First-principles data

## AlN, Au on the Al site (Au_{Al}), charge +2, spin 1, about C3v symmetry, nucleus: Al with 4 N at 1.86 to 1.89 Å, 1.89 Å from the atom with the most spin, mean of 6 alike
HSE06 results
quadrupole coupling eQVzz/h of ²⁷Al: 4.92 MHz
field-gradient asymmetry η: 0.61
net spin on the atom (in its Voronoi cell): 0.005 electrons
net s spin on the atom (in its PAW sphere): -0.001 electrons
net p spin on the atom (in its PAW sphere): -0.001 electrons
net d spin on the atom (in its PAW sphere): 0.005 electrons

## fluorinated wurtzite ZnO(0001), with 5.6 bridging F per nm², C atom (in C2H3O2; bonded to 3 H and C) of reacted acetic acid (split into C2H3O2 (on Zn) and H (on F)), surface coverage 0.92 nm⁻²
r2SCAN+rVV10 results
remark: the slab has an unscreened polarization field; other products may be lower
bond length C-H: 1.09 Å
bond length C-C: 1.49 Å
height above the adsorbate-free surface's top heavy atom: 2.6 Å

## zinc-blende GaAs (F-43m), Si on As's site next to Si on As's site, in its lowest form at each charge
HSE06 results
remark: the pair may not be bound
transition level above valence band (-1/-2): 0.34 eV
pressure coefficient of the transition level's height above the valence band (-1/-2): 6 meV/GPa
pressure coefficient of the transition level's depth below the conduction band (-1/-2): 111 meV/GPa

## elementary step SiH3N(CH3)2* → SiH2N(CH3)2* + H* on tetragonal WSi2(112) (Si termination) with CO pre-adsorbed at 9.6 per nm², surface cell area 1.24 nm²
harmonic transition-state theory on r2SCAN+rVV10//rev-vdW-DF2 results
remark: the same calculation in rev-vdW-DF2 missed its lab check on clean surfaces' barriers; the surface itself rearranges; the layer rearranges into a lower form than its reference; an adsorbed state may be short-lived; the layer has a lower arrangement that the search missed; the barrier may be far too high, as the path may not begin at the reactant's lowest pose; the saddle has no imaginary mode on a rigid slab; counts from the reactant's rearranged layer; the search may have missed a lower arrangement of the layer; may include a further rebuilding of the surface; the layer is metastable; may be too fast, as any rise to the separated fragments isn't counted
log10 of the forward rate constant in s⁻¹ (200 °C): 4.0
log10 of the forward rate constant in s⁻¹ (300 °C): 5.5
log10 of the forward rate constant in s⁻¹ (400 °C): 6.6

## gas-phase dissociative ionization e⁻ + SnF(hmds) → SnF⁺ + hmds + 2 e⁻, hmds: bis(trimethylsilyl)amido
B2GP-PLYP-D3(BJ)//ωB97X-D3(BJ) results
remark: not checked against measurements
thermochemical threshold energy at 0 K: 10.98 eV

## bare 4H-SiC(11-20), O atom (in C2H5O; bonded to C, and to Si of the surface) of reacted EtOH (split into C2H5O (on Si) and H (on C)), coverage 0.93 per nm²
PBEsol ΔSCF on r2SCAN+rVV10 geometries results
remark: other products may be lower
core-level O 1s binding energy (from the vacuum level of the adsorbate-free surface, calibrated to one measured line): 536.63 eV

## a-In–Ga–Zn–O with cation ratio In:Ga:Zn = 1:3:6, O atom (bonded to 1 Ga and 2 Zn at 1.81 to 1.94 Å), defect-free, melt-quenched sample 6
HSE06 on r2SCAN geometries results
remark: such values missed their lab check; a learned potential made the glass
quadrupole coupling C_Q of ¹⁷O: 4.22 MHz

## gas-phase reaction WF6 + SiH3OH → W(OSiH3)F5 + HF, second reactant: a molecular model of a lone silanol, in its smallest model; surface modeled: silica
ωB97X-D3(BJ) results
reaction entropy at 298 K and 1 bar: -2.5 J/(mol K)

## In on Hf's site near the interface of amorphous HfO2 on amorphous In3GaZn2O8, 0.0 Å into the amorphous In3GaZn2O8 from interface 1, at a site bonded to 6 O
TASK results
remark: one site in one model; one charge is only metastable; the glass itself may hold the carrier; the same calculation in HSE06 missed its lab check
transition level above valence band of amorphous In3GaZn2O8 (0/-1): -0.20 eV

## bulk Cu2O (Pn-3m), etch reaction 1/2 Cu2O(s) + HCl(g) + 2 PMe3(g) → CuCl(PMe3)2(g) + 0.5 H2O(g)
rev-vdW-DF2//r2SCAN+rVV10 results
remark: only r2SCAN+rVV10 has a lab check's verdict
overall reaction energy per atom removed: -1.56 eV

## dissociation of adsorbed AlH3Cl into AlH2Cl* and H* on Al-terminated Ni2Al3(10-11)
RPBE//rev-vdW-DF2 results
activation barrier from the adsorbed reactant: 0.34 eV

## HfO2 (Pca21), Si on Hf's site next to Si on Hf's site, charge +1, spin 1/2, about C1 symmetry, nucleus: O with 1 Si at 1.65 Å and 2 Hf at 2.17 to 2.31 Å, 2.53 Å from the atom with the most spin
r2SCAN on HSE06 geometries results
remark: a lower, rearranged state exists; the electron may be partly the host's own
quadrupole coupling eQVzz/h of ¹⁷O: -4.18 MHz
net spin on the atom (in its Voronoi cell): 0.079 electrons

## Hf0.75Zr0.25O2:Ca (6.25 cat%) in the monoclinic P21/c phase with compensating V_O on 3.12% of sites, zero pressure, one Hf23Zr7Ca2O62 SQS
r2SCAN+rVV10 results
mean Bader charge of Ca: 1.57 e
mean Bader charge of Hf: 2.72 e
mean Bader charge of Zr: 2.67 e
mean Bader charge of O: -1.36 e

## polar o-Hf0.5Zr0.5O2 with 6.25% of the cations replaced by Er and 1.56% of the O sites left vacant as compensation, uniform switching with polar-spacer interchange, (111) film, ε_biax = 0%, one quasirandom Hf15Zr15Er2O63 cell
PBEsol results
remark: the same calculation in r2SCAN+rVV10 missed its lab check; real films switch at far lower fields
intrinsic coercive field from the path's steepest slope (forward): 10.6 MV/cm
intrinsic coercive field from the path's steepest slope (backward): 8.5 MV/cm

## •N≡Ga3 dangling bond with an added F, near the interface of Al2SiO5 on GaN(0001), Al2SiO5/GaN interface 2, nitrogen-polar (000-1) orientation of the GaN, 1.2 Å into the GaN
HSE06 results
remark: one site in one model; shallow levels aren't counted; a lower structure may be missing; the passivant doesn't stay bonded at the defect; the defect moves or rebonds away from this site; the carrier is trapped on other atoms nearby; its depth differs with its charge
stable charge with the Fermi level at the VBM of GaN: 1 e
stable charge with the Fermi level at the CBM of GaN: -2 e

## amorphous indium-gallium oxide (1:5 In:Ga), O atom (bonded to 3 Ga; 2.75 Å from the defect) (the higher in coupling of 2 such) at an O vacancy with one H 3.2 Å away (charge -1; as H on metal; the missing O was bonded to 3 Ga; the metals nearest to the vacant site are Ga at 1.6 Å, In at 1.8 Å, Ga at 2.1 Å, Ga at 3.1 Å and Ga at 3.4 Å)
LAK on r2SCAN geometries results
remark: such values missed their lab check; a learned potential made the glass; metals trap two of the electrons, and in HSE06 such forms are almost never as stable as charge +1
quadrupole coupling C_Q of ¹⁷O: 5.78 MHz

## a-In–Ga–Zn–O with cation ratio In:Ga:Zn = 2:1:2, In atom (bonded to 6 O; 3.72 Å from the defect) at an O vacancy holding one H (charge -1; as H on metal; the missing O was bonded to 2 In and 1 Ga; nearest metals Ga at 1.6 Å, In at 1.6 Å, In at 2.8 Å, Ga at 3.2 Å and Zn at 3.5 Å)
r²SCAN results
remark: such values missed their lab check, which had only other elements; a learned potential made the glass; it may ionize in a larger cell; metals trap two of the electrons, and in HSE06 such forms are almost never as stable as charge +1
quadrupole coupling C_Q of ¹¹⁵In: 176 MHz
field-gradient asymmetry η: 0.72

## cubic Si (Fd-3m, No. 227), 90° Shockley partial dislocation with an Be interstitial, Burgers vector 1/6⟨112⟩, line along ⟨110⟩, glide plane (111), core structure: glide set, with the double-period reconstruction, one defect per 15.4 Å of line
HSE06 on r2SCAN geometries results
remark: not checked against measurements
most stable charge state (at the core, Fermi level at mid-gap): 0.00 e
most stable charge state (in the bulk, Fermi level at mid-gap): 1 e
transition level above the bulk valence band (+2/0, at the core): 0.44 eV
transition level above the bulk valence band (+2/+1, in the bulk): 0.42 eV
transition level above the bulk valence band (+1/0, in the bulk): 0.89 eV

## reaction Ni(tmeda)Cl2* → Ni(CH3N(CH2)CH2CH2N(CH3)CH3)Cl2* + H* on Al/Ni-terminated NiAl(110) precovered with 7.3 CH3 per nm², 1.64 nm² cell, tmeda: tetramethylethylenediamine
RPBE//rev-vdW-DF2 results
remark: may be bound too weakly, as this method favours another spin; further bonds break past the saddle; the reactant is unbound in this method, so this means little
activation barrier from the adsorbed reactant: 1.44 eV

## a-In–Ga–Zn–O with cation ratio In:Ga:Zn = 2:3:1, In atom (neighbours O at 2.13, 2.14, 2.15, 2.19, 2.25 and 2.41 Å; nearest metal Ga at 3.15 Å; 2.79 Å from the defect) at interstitial H (charge +1; as a hydroxyl; nearest metals Ga at 2.5 Å, In at 2.6 Å, Zn at 2.7 Å, In at 2.8 Å and Ga at 2.8 Å)
LAK ΔSCF on r2SCAN geometries results
remark: not checked against measurements; a learned potential made the glass; without the cell's charged background, about 0.2 eV higher per unit of positive charge
core-level In 3d binding-energy shift (relative to its element's mean in the defect-free film): 0.16 eV

## dimerized Ge(100)-(2×1) with one OH at the same end of every dimer in the row and one H at the opposite end, etch step (*Ge)2(*GeH)Ge(OH) + HF(g) + HF(g) → (*Ge)2(*GeH)GeF + HF(g) + H2O(g) (HF replacing OH, with a second HF as the proton's relay), Ge site (starting bonds O 1.80, Ge 2.44, Ge 2.45, Ge 2.52 Å) whose 1.80 Å bond is broken, cell area 1.28 nm²
transition-state theory on r2SCAN+rVV10 results
remark: this method missed its lab check on barriers; the products lie above the transition state
log10 of the rate constant of crossing the barrier in s⁻¹ (from the adsorbed state, 25 °C): 1.9
log10 of the rate constant of crossing the barrier in s⁻¹ (from the adsorbed state, 250 °C): 6.8
log10 of the rate constant of crossing the barrier in s⁻¹ (from the adsorbed state, 600 °C): 9.4

## a Si vacancy near the interface of SiO2 on Si(111), 1.9 Å into the Si from interface 1, at a site bonded to 4 Si
HSE06 results
remark: one site in one model
net spin moment (charge state 0): 0.00 μB
shortest distance across the vacancy, Si-Si (charge state 0): 2.74 Å

## polar o-HfO2 with 6.25% of the cations replaced by Na and 4.69% of the O sites left vacant as compensation, stress-free, single Hf30Na2O61 special quasirandom structure, collective polarization reversal through the Pbcm intermediate with oxygen crossing the cation planes
HSE06 on r2SCAN+rVV10 geometries results
remark: not checked against measurements
switching barrier: 199.8 meV per formula unit

## alpha-Al2O3 (R-3c, No. 167), Ga on the Al site adjacent to a H interstitial (Ga_{Al}–H_{i}), spin magnetic moments of 0 and 1 μB in charge states -1 and -2, respectively
DD-r2SCAN results
remark: from an extrapolated curve; such barriers missed their lab check, and real ones can be far lower
classical capture barrier from the configuration-coordinate curves (electron capture at charge -1): 0.08 eV
Marcus capture barrier (electron capture at charge -1): 0.07 eV